DFT results

Crystal  Space group  Method  Volume [Å³ per atom]
Ta2WN3  P-6m2  PET-OMat-S (machine-learned potential)  10.8